First-principles data

Calculations on tetragonal Sc3TiAl4 (space group P4/mmm) with DFT-r2SCAN yield an orbital-resolved DOS at EF for Sc 3d (eV⁻¹ per Sc atom) of 0.47, an orbital-resolved DOS at EF for Ti 3d (eV⁻¹ per Ti atom) of 0.67 and an orbital-resolved DOS at EF for Al 3p (eV⁻¹ per Al atom) of 0.079.
Calculations on orthorhombic Ta3CP (space group Cmcm) with DFT-r2SCAN yield a color coordinate L* of 75, a CIELAB red-green coordinate a* of 1, a CIE 1976 b* coordinate of -1 and a chroma C* of 1.